Relaxed structures from a DFT study of the reaction H* + H* → H2(g) (recombinative desorption) at two neighbouring top atoms (Ga-H and Ga-H) on H-covered GaN(0001), with one Sc atom in the nearest like top site that isn't bonded to the site

They can include metastable forms and reference structures, such as a clean host or a free molecule. Learned potentials proposed many of the starting structures, and made any amorphous part.

A slab (B3F9Ga47H18N48Sc), relaxed in r2SCAN+rVV10 with the first 45 atoms held:
126
Lattice="11.0051 0 0 -5.5026 9.5307 0 0 0 25" pbc="T T F"
F 3.091 1.156 6
F 8.459 2.099 6
F -0.544 3.099 6
F -2.412 4.332 6
F 2.956 5.276 6
F 4.958 6.276 6
F 3.091 7.509 6
F -2.546 8.453 6
F -0.544 9.453 6
B 3.668 0 6.457
B -1.834 3.177 6.457
B 3.668 6.354 6.457
H 9.171 0 6.987
H 0.917 1.588 6.987
H 6.42 1.588 6.987
H 3.668 3.177 6.987
H 0.917 4.765 6.987
H 6.42 4.765 6.987
H -1.834 6.354 6.987
H -4.585 7.942 6.987
H 0.917 7.942 6.987
N 3.668 0 7.997
N 9.171 0 7.997
N 0.917 1.588 7.997
N 6.42 1.588 7.997
N -1.834 3.177 7.997
N 3.668 3.177 7.997
N 0.917 4.765 7.997
N 6.42 4.765 7.997
N -1.834 6.354 7.997
N 3.668 6.354 7.997
N -4.585 7.942 7.997
N 0.917 7.942 7.997
Ga 1.834 0 8.635
Ga 7.337 0 8.635
Ga -0.917 1.588 8.635
Ga 4.586 1.588 8.635
Ga 1.834 3.177 8.635
Ga 7.337 3.177 8.635
Ga -0.917 4.765 8.635
Ga 4.585 4.765 8.635
Ga -3.668 6.354 8.635
Ga 1.834 6.354 8.635
Ga -0.917 7.942 8.635
Ga 4.585 7.942 8.635
N 1.83 0 10.578
N 7.335 0.002 10.569
N -0.915 1.585 10.579
N 4.59 1.592 10.582
N 1.835 3.177 10.564
N 7.332 3.174 10.582
N -0.915 4.769 10.578
N 4.588 4.761 10.58
N -3.668 6.353 10.564
N 1.83 6.355 10.578
N -0.915 7.939 10.579
N 4.587 7.947 10.578
Ga 3.668 0 11.224
Ga 9.169 0.001 11.226
Ga 0.917 1.59 11.224
Ga 6.42 1.587 11.241
Ga -1.834 3.177 11.224
Ga 3.667 3.176 11.226
Ga 0.918 4.764 11.222
Ga 6.421 4.766 11.226
Ga -1.835 6.354 11.224
Ga 3.668 6.354 11.221
Ga -4.585 7.941 11.222
Ga 0.918 7.944 11.226
N 9.167 0 13.162
N 0.919 1.595 13.159
N 6.422 1.584 13.188
N -1.83 3.179 13.187
N 3.66 3.176 13.161
N 0.922 4.76 13.155
N 6.425 4.772 13.161
N -1.841 6.355 13.159
N 3.668 6.354 13.183
N 0.919 7.947 13.162
N 6.422 7.935 13.155
N -1.838 9.529 13.187
Ga -0.904 1.566 13.805
Ga 4.585 1.609 13.817
Ga 7.319 3.188 13.816
Ga 4.599 4.741 13.798
Ga -0.9 4.794 13.801
Ga 1.807 6.352 13.801
Ga -0.905 7.92 13.804
Ga 4.601 7.964 13.8
Ga -3.702 9.53 13.8
Ga 1.831 3.178 13.851
Ga -3.668 6.357 13.851
Ga 1.841 9.519 13.866
N -0.905 1.57 15.763
N 4.517 1.605 15.774
N 1.815 3.182 15.76
N 7.356 3.244 15.773
N 4.598 4.743 15.752
N -0.887 4.806 15.757
N 1.815 6.337 15.758
N -3.663 6.373 15.759
N -0.906 7.923 15.762
N 4.609 7.95 15.757
N -3.718 9.525 15.756
N 1.868 9.473 15.772
Ga -1.801 3.197 16.046
Ga 3.67 6.35 16.034
Ga -1.869 9.512 16.045
Ga 0.927 1.609 16.52
Ga 3.609 3.196 16.518
Ga 0.929 4.747 16.526
Ga 6.432 4.827 16.518
Ga -1.856 6.355 16.52
Ga 0.933 7.928 16.523
Ga 6.43 7.922 16.526
Ga 3.674 9.509 16.524
Sc 6.427 1.579 16.641
H 0.925 1.585 18.066
H 3.674 3.227 18.064
H 0.914 4.77 18.071
H 6.375 4.783 18.063
H -1.834 6.346 18.066
H -4.587 7.947 18.071
H 0.895 7.89 18.068
H 3.729 9.519 18.068
H 6.487 1.506 18.478

A slab (B3F9Ga47H16N48Sc), relaxed in r2SCAN+rVV10 with the first 45 atoms held:
124
Lattice="11.0051 0 0 -5.5026 9.5307 0 0 0 25" pbc="T T F"
F 3.091 1.156 6
F 8.459 2.099 6
F -0.544 3.099 6
F -2.412 4.332 6
F 2.956 5.276 6
F 4.958 6.276 6
F 3.091 7.509 6
F -2.546 8.453 6
F -0.544 9.453 6
B 3.668 0 6.457
B -1.834 3.177 6.457
B 3.668 6.354 6.457
H 9.171 0 6.987
H 0.917 1.588 6.987
H 6.42 1.588 6.987
H 3.668 3.177 6.987
H 0.917 4.765 6.987
H 6.42 4.765 6.987
H -1.834 6.354 6.987
H -4.585 7.942 6.987
H 0.917 7.942 6.987
N 3.668 0 7.997
N 9.171 0 7.997
N 0.917 1.588 7.997
N 6.42 1.588 7.997
N -1.834 3.177 7.997
N 3.668 3.177 7.997
N 0.917 4.765 7.997
N 6.42 4.765 7.997
N -1.834 6.354 7.997
N 3.668 6.354 7.997
N -4.585 7.942 7.997
N 0.917 7.942 7.997
Ga 1.834 0 8.635
Ga 7.337 0 8.635
Ga -0.917 1.588 8.635
Ga 4.586 1.588 8.635
Ga 1.834 3.177 8.635
Ga 7.337 3.177 8.635
Ga -0.917 4.765 8.635
Ga 4.585 4.765 8.635
Ga -3.668 6.354 8.635
Ga 1.834 6.354 8.635
Ga -0.917 7.942 8.635
Ga 4.585 7.942 8.635
N 7.336 0 10.566
N -0.913 1.585 10.584
N 4.587 1.593 10.575
N 1.834 3.175 10.566
N 7.333 3.178 10.581
N -0.917 4.77 10.581
N 4.59 4.764 10.583
N 1.831 6.355 10.58
N 7.335 6.355 10.569
N -0.915 7.935 10.572
N 4.59 7.946 10.583
N -3.676 9.528 10.573
Ga 9.169 -0.001 11.224
Ga 0.924 1.583 11.231
Ga 6.418 1.589 11.223
Ga -1.834 3.177 11.225
Ga 3.669 3.176 11.222
Ga 0.917 4.765 11.219
Ga 6.423 4.767 11.23
Ga -1.837 6.358 11.23
Ga 3.669 6.357 11.226
Ga -4.582 7.945 11.238
Ga 0.911 7.943 11.227
Ga -1.837 9.526 11.213
N 9.164 0 13.163
N 0.936 1.583 13.169
N 6.417 1.584 13.159
N -1.832 3.177 13.198
N 3.663 3.176 13.157
N 0.919 4.765 13.154
N 6.427 4.766 13.174
N -1.846 6.362 13.164
N 3.669 6.358 13.197
N -4.578 7.943 13.177
N 0.908 7.949 13.162
N -1.839 9.523 13.151
Ga -0.889 1.561 13.792
Ga 4.572 1.576 13.794
Ga 1.834 3.18 13.834
Ga 7.309 3.167 13.808
Ga 4.598 4.739 13.797
Ga -0.903 4.804 13.795
Ga 1.8 6.36 13.797
Ga -0.927 7.946 13.837
Ga 4.605 7.972 13.809
Ga 1.826 9.528 13.832
Ga -3.668 6.358 13.861
Ga -3.653 9.526 13.855
N 4.562 1.575 15.707
N 1.825 9.52 15.748
N -0.895 1.562 15.758
N 1.831 3.199 15.756
N 7.333 3.172 15.796
N -0.894 4.794 15.754
N 4.605 4.758 15.77
N 1.81 6.351 15.764
N 7.332 6.354 15.779
N -0.919 7.921 15.751
N 4.589 7.974 15.784
N -3.659 9.511 15.787
Ga -1.8 3.184 16.016
Ga 3.663 6.361 16.038
Ga 9.148 0.01 16.49
Ga 0.969 1.59 16.521
Ga 3.646 3.153 16.475
Ga 0.926 4.748 16.523
Ga 6.437 4.805 16.515
Ga -1.845 6.368 16.511
Ga -4.566 7.94 16.533
Ga 0.89 7.931 16.479
Ga -1.837 9.498 16.471
Sc 6.341 1.541 16.626
H 3.918 0.076 18.014
H 9.025 0.135 18.046
H 0.932 8.051 18.035
H 6.418 4.657 18.069
H 0.913 4.801 18.071
H -1.826 6.319 18.061
H 6.375 7.912 18.082
